First-principles data

trigonal WAsS2 (P3) by r²SCAN+rVV10 => volume 20.9 Å³ per atom
YNbO2(SeO3)2 (Cmce) by DFT (r2SCAN) => ΔHf -2.14 eV atom⁻¹
trigonal LiGaGe2Si5As2 (P31m), temperature: 300 by Boltzmann equation in r²SCAN+rVV10 => orientation-averaged phonon thermal conductivity at room temperature from r²SCAN Boltzmann transport calculations 11.49 W/m·K, lowest directional κL at room temperature (r2SCAN+vdW) 2.13 W/m·K, maximum-to-minimum directional phonon thermal conductivity ratio at room temperature from vdW-corrected r²SCAN 7.6, mean relative phonon linewidth at room temperature (dispersion-corrected r2SCAN) 1.4 %
hexagonal intermetallic Ti5Pt3 (P63/mcm), (10-10) facet by DFT (r2SCAN) => surface formation energy 2.03 J/m2
tetragonal intermetallic FeCo3Ni4 (P4/mmm) by phonons alone in PBEsol, with the spins held in order, at 300 K => mean free path of conduction electrons at room temperature limited by lattice vibrations alone 66.9 nm, electron-phonon resistivity ρe-ph at room temperature 2.02 μΩ·cm
orthorhombic Cr4C3N (Pmm2) by DFT (r2SCAN) => bulk modulus B0 370 GPa
monoclinic K6Ta3Nb3O12(BO3)4 (Pm) by hybrid DFT (HSE06) => computed direct band gap 4.00 eV, computed electronic band gap Eg with SOC included 3.87 eV
tetragonal intermetallic Ni4Pd5 (I4/mmm), double counting: fixed, bands: r2scan, kelvin: 600 by r²SCAN+DMFT at 600 K with a fixed double counting => relative change in resistivity for a tenfold reduction in the assumed scattering rate 49 %
ZnSnP2O7 (P-1) by hybrid DFT (HSE06) => net magnetic moment μ 0.00 μ_B/atom
monoclinic lithium copper sulfide (Li2Cu5S5) (C2), (11-2) facet by DFT-PBEsol => surface formation energy 0.44 J/m2
trigonal nickel disulfide (P-3m1) by r²SCAN+rVV10 => crystal density 4.35 g cm⁻³, energy above the convex hull of competing phases 113 meV per atom, cohesive energy of the solid 4.03 eV atom⁻¹, total DOS at the Fermi energy 0.41 per eV per atom; vs experiment: NiS2 (vaesite, Pa-3): density = 4.45 g/cm³ (calculated from X-ray cell)
tetragonal zinc scandium gallium sulfide (ZnScGaS4) (I-4), (101) facet by DFT (r2SCAN) => surface formation energy 0.47 J/m2